Calculated properties

| Crystal | Symmetry | System | Method | Remark | ΔE_sub [eV] |
|---|---|---|---|---|---|
| GeSi3O8 | Immm | antimony dopant on a germanium site, 1 in every 4 substituted | PBE | doubtful | 4.21 |
| Mg5Pb | P-62m | In substituting for Mg (next to 10 Mg and 2 Pb), 1 in 30 | optB88-vdW | doubtful: it includes the strain energy of another functional's geometry | -0.08 |
| cesium osmium oxide CsOs2O6 | I41/amd | chlorine dopant on an oxygen site, 1 in every 24 substituted | r²SCAN+D3(BJ) | - | 0.95 |
| famatinite Cu3SbS4 | - | silicon dopant on an antimony site, 1 in every 4 substituted | PET-OMat-S (machine-learned potential) | - | -1.62 |
| Lu-Cu compound LuCu5 | F-43m | zinc dopant on a copper site (16-fold site), 1 in every 20 substituted | PBE | - | -0.30 |
| InGa2N3 | P3m1 | Ge substituting for In (site 2 of 2), 1 in 6 | LDA | doubtful: it includes the strain energy of another functional's geometry | -0.38 |
| HfZrSi2O8 | I-4 | phosphorus dopant on an oxygen site (site 1 of 2), 1 in every 16 substituted | PBEsol | doubtful: it includes the strain energy of another functional's geometry | 8.30 |
| Ti2Si3C5 | Cm | nitrogen dopant on a carbon site (site 1 of 5), 1 in every 15 substituted | PBEsol | - | -2.08 |
| cadmium mercury selenide CdHg3Se4 | P-42m | gallium dopant on a mercury site (site 2 of 2), -0.5% biaxial strain in the (001) plane, 1/12 doping | LDA | doubtful: it includes the strain energy of another functional's geometry | -0.36 |
| GeSi5C5Sn | R3 | indium dopant on a silicon site (site 2 of 3), 1 in every 10 substituted | PBE+D3 | doubtful: it includes the strain energy of another functional's geometry | 3.36 |
| Ge2Sn | P3m1 | phosphorus dopant on a tin site (site 2 of 2), 1 in every 8 substituted | AM05 | doubtful: it includes the strain energy of another functional's geometry | 0.47 |
| scandium indium nitride Sc5InN6 | Cmmm | manganese dopant on a scandium site (site 1 of 3), 1 in every 10 substituted | PET-OMat-S (machine-learned potential) | - | 3.98 |
| aluminum nitride AlN | - | germanium dopant on an aluminum site in a sheet, 1 in every 16 substituted | SCAN | doubtful: it includes the strain energy of another functional's geometry | 4.01 |
| Cu | - | substitutional gold atom, 1 in every 27 substituted | PBEsol | - | -0.04 |
| Mo3CrS4Se4 | P3m1 | antimony dopant on a molybdenum site (next to 6 S), 1 in every 9 substituted | rVV10 | - | 4.59 |
| titanium vanadium nitride Ti2VN3 | I4/mmm | cobalt dopant on a vanadium site, 1 in every 5 substituted | vdW-DF-C09 | doubtful: it includes the strain energy of another functional's geometry | 2.95 |
| w-BN | P63mc | P substituting for N, 1 in 18 | MACE-MPA-0 (machine-learned potential) | - | 8.14 |
| titanium palladium germanide TiPdGe | P31m | silicon dopant on a germanium site (next to 3 Pd and 6 Ti), 1 in every 9 substituted | PBEsol | doubtful: it includes the strain energy of another functional's geometry | -0.48 |
| In2BAs3 | P3m1 | zinc dopant on a boron site, (0001) biaxial strain ε_∥ = +3% (ordered-cell indexing), 1 of 4 sublattice sites | PBE | doubtful: the cells may differ in a second way, such as a distortion that only some of them made, so their differences needn't come from the stated change | -2.59 |
| HfPtS2Se2 | Pm | phosphorus dopant on a selenium site (next to 2 Hf and 1 Pt), 1 in every 8 substituted | LAK | doubtful: it includes the strain energy of another functional's geometry | 1.99 |
| NbWTe4 | Cm | P substituting for Te (site 2 of 4), 1 in 24 | LDA | doubtful: it includes the strain energy of another functional's geometry | 0.41 |
| barium zirconium titanium oxide Ba2ZrTiO6 | P4mm | lanthanum dopant on a zirconium site, 1 in every 4 substituted | PET-OMat-S (machine-learned potential) | - | 3.12 |
| indium gallium aluminum arsenide In3Ga2AlAs6 | P3m1 | tin dopant on an arsenic site (site 6 of 6), 1 in every 18 substituted | PBEsol | doubtful | 1.61 |
| wurtzite CdS | P63mc | chlorine dopant on a sulfur site, 1 in every 18 substituted | PBE | doubtful | 0.41 |
| SiO2 | P6322 | germanium dopant on a silicon site, 1 in every 12 substituted | PBEsol+D3 | doubtful: it includes the strain energy of another functional's geometry | 3.67 |
| yttrium aluminum nitride YAlN2 | R-3m | magnesium dopant on an yttrium site, 1 in every 7 substituted | PBEsol | - | 2.16 |
| Mg-Mn compound MgMn | Pm-3m | copper dopant on a manganese site, 1 in every 16 substituted | r²SCAN | - | -0.02 |
| Sn2SiGe3 | P3m1 | Al substituting for Sn (next to 3 Ge and 1 Si), 1 in 8 | rev-vdW-DF2 | doubtful: it includes the strain energy of another functional's geometry | -0.16 |
| L12 PdCu3 | Pm-3m | Zn substituting for Pd, 1 in 8 | PBE | - | -0.02 |
| VW2Ge3Si3 | Cm | aluminum dopant on a silicon site (next to 2 Ge, 3 Si, 2 V and 3 W), 1 in every 9 substituted | SevenNet-0 (machine-learned potential) | - | -0.12 |
| Ba2SnTiO6 | Fm-3m | Hf substituting for Sn, 1 in 4 | LAK | doubtful: it includes the strain energy of another functional's geometry | -6.09 |
| indium arsenide InAs | P3m1 | nitrogen dopant on an arsenic site, 1 in every 18 substituted | PBE+D3 | doubtful: it includes the strain energy of another functional's geometry | 1.20 |